Calculated properties

According to r2SCAN+rVV10, TaNiTe2 (P3m1) has a net spin moment of 0.16 μ_B/atom.